reaction Ni(CH3CH(CH2)NC(CH3)NCH(CH3)CH3)(iPr-amd)* → Ni(iPr-amd)* + CH3CH(CH2)NC(CH3)NCH(CH3)CH3* on Al/Ni-terminated NiAl(110), iPr-amd: N,N'-diisopropylacetamidinate by RPBE//rev-vdW-DF2 -> reaction barrier measured from the adsorbed reactant 0.01 eV
H atom transfer from adsorbed CH3CH2C to the Al-terminated Al3Ta(110) surface, leaving CH3CHC* by RPBE//rev-vdW-DF2 -> reaction barrier measured from the adsorbed reactant 1.31 eV
the reaction SiHCH3* → SiCH3* + H* on Co(0001) by rev-vdW-DF2 (remark: this method missed its lab check) -> reaction barrier measured from the adsorbed reactant 0.00 eV
MoO(NH)(OH)Cl* decomposition to Mo(NH)(OH)Cl* + O* over Mo/N-terminated β-Mo2N(001) by RPBE//rev-vdW-DF2 (remark: the program warned about an electronic state) -> reaction barrier measured from the adsorbed reactant 1.30 eV